Simulation summary

crystal  space group  case  method  net spin on all the Ga atoms [electrons]  net spin on all the O atoms [electrons]  net spin on all the Sn atoms [electrons]  net spin on all the Zn atoms [electrons]
β-Ga2O3  C2/m  tin–zinc defect pair (Sn_Ga–Zn_Ga), charge +1, spin 1/2, on the Ga site with 4 O at a mean 1.84 Å and the Ga site with 6 O at a mean 2.00 Å, about Cs symmetry  DD-PBE0 on HSE06 geometries  -0.02  1.00  0.00  0.01